[HSE06 ΔSCF on r2SCAN+rVV10 geometries] amorphous InGaZnO4 with 6.9 OH groups/nm², B atom (in B2H5; bonded to 4 H and B) of reacted B2H6 (split into B2H5 (on O) and H (on Ga)), adsorption density 0.86 nm⁻² (remark: its lab check passed, but had no case like this; one small patch, and a learned potential made the glass; the surface is metastable, as it has a lower form; other products may be lower): core-level B 1s binding energy (from the vacuum level of the adsorbate-free surface, calibrated to one measured line) = 194.65 eV
[PBEsol ΔSCF on r2SCAN+rVV10 geometries] p(2×1)-O/Mo(110) (0.5 ML, threefold hollow), B atom (bonded to 4 H and B; 2.5 Å above the adsorbate-free surface's top heavy atom) of intact adsorbed B2H6, adsorption density 0.89 nm⁻² (remark: its lab check passed, but had no case like this; at best metastable, as a reacted form is lower): core-level B 1s binding energy (from the Fermi level, calibrated to one measured line) = 189.90 eV
[PBEsol ΔSCF on r2SCAN+rVV10 geometries] hydroxylated monoclinic HfO2(-111), with 2.3 terminal OH and 2.3 bridging OH per nm², B atom (bonded to 3 Cl, and to O of the surface) of intact adsorbed BCl3, coverage 0.76 per nm² (remark: its lab check passed, but had no case like this; a bond of the surface opens): core-level B 1s binding energy (from the vacuum level of the adsorbate-free surface, calibrated to one measured line) = 197.86 eV
[PBEsol ΔSCF on r2SCAN+rVV10 geometries] clean (110)-oriented RuAl surface, B atom (bonded to 3 C, and to 2 Ru of the surface) of intact adsorbed BMe3, adsorption density 1.00 nm⁻² (remark: its lab check passed, but had no case like this): core-level B 1s binding energy (from the Fermi level, calibrated to one measured line) = 188.84 eV
[HSE06 ΔSCF on r2SCAN+rVV10 geometries] hydroxyl-covered (0001) face of alpha-Al2O3 bearing 15.3 bridged OH groups per square nanometre, B atom (in BCl; bonded to Cl, and to 2 O of the surface) of the adsorbed product of the step O-H* + O-BCl2* → (O)2BCl* + HCl (earlier: BCl3 binds at O-H and loses Cl as HCl), adsorption density 0.73 nm⁻² (remark: its lab check passed, but had no case like this; the product may have lower forms): core-level B 1s binding energy (from the vacuum level of the adsorbate-free surface, calibrated to one measured line) = 196.66 eV
[PBEsol ΔSCF on r2SCAN+rVV10 geometries] bare Ru(0001) surface, B atom (in B2H5; bonded to 3 H and B, and to 2 Ru of the surface) of reacted B2H6 (split into B2H5 (on Ru) and H (on Ru)), adsorption density 0.99 nm⁻² (remark: its lab check passed, but had no case like this; other products may be lower): core-level B 1s binding energy (from the Fermi level, calibrated to one measured line) = 189.21 eV
[PBEsol ΔSCF on r2SCAN+rVV10 geometries] gaseous triethoxyborane (B(OEt)3), B atom (bonded to 3 O), one molecule in free space: core-level B 1s binding energy (from the vacuum level, calibrated to one measured line) = 197.61 eV, core-level B 1s binding-energy shift (relative to B bonded to 3 Cl in gaseous BCl3) = -2.37 eV
[RPBE ΔSCF on r2SCAN+rVV10 geometries] bare CoSi2(111), ending in a Si-Co-Si trilayer, B atom (bonded to 3 Cl, and to Co of the surface) of intact adsorbed BCl3, coverage 0.91 per nm² (remark: its lab check passed, but had no case like this; at best metastable, as a reacted form is lower): core-level B 1s binding energy (from the Fermi level, calibrated to one measured line) = 192.10 eV
[PBEsol ΔSCF on r2SCAN+rVV10 geometries] pristine (010) facet of Pnma NiSi (smallest lattice constant b), B atom (bonded to 4 H and B, and to 2 Ni of the surface) of intact adsorbed B2H6, adsorption density 0.89 nm⁻² (remark: its lab check passed, but had no case like this; the thin slab distorts; the surface is metastable, as it has a lower form; at best metastable, as a reacted form is lower; a bond of the surface opens): core-level B 1s binding energy (from the Fermi level, calibrated to one measured line) = 190.58 eV
[PBEsol ΔSCF on r2SCAN+rVV10 geometries] pristine C54 TiSi2(001), B atom (bonded to 4 H and B) of intact adsorbed B2H6, adsorption density 0.64 nm⁻² (remark: its lab check passed, but had no case like this; the thin slab distorts; the surface is metastable, as it has a lower form; at best metastable, as a reacted form is lower; a charge-transfer final state, so the main line may lie higher): core-level B 1s binding energy (from the Fermi level, calibrated to one measured line) = 189.61 eV
[HSE06 ΔSCF on r2SCAN+rVV10 geometries] gaseous borane (BH3), B atom (bonded to 3 H), isolated molecule: core-level B 1s binding energy (from the vacuum level, calibrated to one measured line) = 197.69 eV, core-level B 1s binding-energy shift (relative to B bonded to 3 Cl in gaseous BCl3) = -2.29 eV
[r2SCAN ΔSCF on r2SCAN+rVV10 geometries] bare W(110) surface, B atom (in BH3; bonded to 3 H, and to 3 W of the surface) of reacted B2H6 (split into BH3 (on W), BH2 (on W) and H (on W)), adsorption density 0.88 nm⁻² (remark: its lab check passed, but had no case like this; other products may be lower): core-level B 1s binding energy (from the Fermi level, calibrated to one measured line) = 188.86 eV